DFT results

α-SeO2(100)/trigonal SiO2(10-10) junction by r²SCAN+rVV10 with HSE06 band edges -> valence offset (film less substrate) 1.95 eV, conduction offset (film less substrate) -0.895 eV
cubic BaF2(110)/chalcopyrite AgAlTe2(110) junction by r²SCAN+rVV10 with HSE06 band edges -> valence offset (film less substrate) -4.44 eV, conduction offset (film less substrate) 2.43 eV
tetragonal LaOBr(001)/cubic BaSnO3(100) junction by r²SCAN+rVV10 with HSE06 band edges -> valence offset (film less substrate) -1.86 eV, conduction offset (film less substrate) 0.580 eV
Fm-3m RbCl(110) on Pn-3m SiC2N4(110), fit 2 by r²SCAN+rVV10 with HSE06 band edges -> valence offset (film less substrate) -1.40 eV, conduction offset (film less substrate) -0.671 eV
P42/mnm ZnF2(100) on C2/c Nb2O5(001), fit 2 by r²SCAN+rVV10 with HSE06 band edges -> valence offset (film less substrate) -1.28 eV, conduction offset (film less substrate) 0.767 eV
Fm-3m CsF(110) on Fddd SrN6(011), fit 3 by r²SCAN+rVV10 with HSE06 band edges -> valence offset (film less substrate) -3.19 eV, conduction offset (film less substrate) -0.753 eV
Fm-3m TbN(100) on P63mc CdS(11-20) by r²SCAN+rVV10 with HSE06 band edges (remark: 4f levels left out) -> valence offset (film less substrate) 0.838 eV, conduction offset (film less substrate) -0.625 eV
cubic CdSe(110)/cubic Dy2O3(110) junction by r²SCAN+rVV10 with HSE06 band edges (remark: 4f levels left out) -> valence offset (film less substrate) 1.10 eV, conduction offset (film less substrate) -3.00 eV
fluorite CaF2(111)/orthorhombic Y3TaO7(110) junction by r²SCAN+rVV10 with HSE06 band edges -> valence offset (film less substrate) -2.93 eV, conduction offset (film less substrate) 1.50 eV
trigonal MgBr2(0001)/rhombohedral MgAl2Se4(0001) junction by r²SCAN+rVV10 with HSE06 band edges -> valence offset (film less substrate) -2.59 eV, conduction offset (film less substrate) 0.913 eV
tetragonal GeO2(100)/P-AuBr(001) junction by r²SCAN+rVV10 with HSE06 band edges -> valence offset (film less substrate) -3.16 eV, conduction offset (film less substrate) -1.92 eV
cubic RbCl(100)/orthorhombic Ca2SnO4(101) junction, fit 2 by r²SCAN+rVV10 with HSE06 band edges -> valence offset (film less substrate) -1.15 eV, conduction offset (film less substrate) 0.664 eV
Fm-3m KF(100) on C2/c CaGa4O7(110) by r²SCAN+rVV10 with HSE06 band edges -> valence offset (film less substrate) -2.52 eV, conduction offset (film less substrate) 1.40 eV
rock-salt KF(100)/tetragonal HfO2(100) junction, fit 2 by r²SCAN+rVV10 with HSE06 band edges -> valence offset (film less substrate) -2.76 eV, conduction offset (film less substrate) -0.665 eV
cubic Si(110)/cubic Gd2O3(110) junction by r²SCAN+rVV10 with HSE06 band edges (remark: 4f levels left out) -> valence offset (film less substrate) 3.71 eV, conduction offset (film less substrate) -0.563 eV; vs experiment: the interface of Si with Gd2O3: valence band offset 2.2 eV (in size, film, XPS), conduction band offset 3.1 eV (in size, film, XPS)
Fm-3m MgO(100) on P4/nmm SnO(001) by r²SCAN+rVV10 with HSE06 band edges -> valence offset (film less substrate) -2.32 eV, conduction offset (film less substrate) 4.13 eV
Fm-3m RbBr(100) on I41/amd TiO2(112) by r²SCAN+rVV10 with HSE06 band edges -> valence offset (film less substrate) 1.23 eV, conduction offset (film less substrate) 3.00 eV
cubic LiBr(100)/β-ZrMo2O8(001) junction by r²SCAN+rVV10 with HSE06 band edges -> valence offset (film less substrate) 1.64 eV, conduction offset (film less substrate) 3.45 eV
Fm-3m SrS(100) on F-43m InP(110), fit 2 by r²SCAN+rVV10 with HSE06 band edges -> valence offset (film less substrate) -0.472 eV, conduction offset (film less substrate) 1.56 eV
cubic RbF(100)/orthorhombic BaZnOS(010) junction by r²SCAN+rVV10 with HSE06 band edges -> valence offset (film less substrate) -3.35 eV, conduction offset (film less substrate) 1.01 eV
F-43m ZnSe(110) on P4/nmm LaSF(001), fit 2 by r²SCAN+rVV10 with HSE06 band edges -> valence offset (film less substrate) 1.20 eV, conduction offset (film less substrate) 1.19 eV
cubic NaBr(100)/cubic BaZrO3(100) junction by r²SCAN+rVV10 with HSE06 band edges -> valence offset (film less substrate) 0.904 eV, conduction offset (film less substrate) 1.56 eV
Fm-3m CaF2(110) on Pnma LaFeO3(100) by r²SCAN+rVV10 with HSE06 band edges -> valence offset (film less substrate) -3.12 eV, conduction offset (film less substrate) 2.71 eV
hexagonal AlN(10-10)/orthorhombic Si2N2O(110) junction, fit 2 by r²SCAN+rVV10 with HSE06 band edges -> valence offset (film less substrate) -0.348 eV, conduction offset (film less substrate) -1.35 eV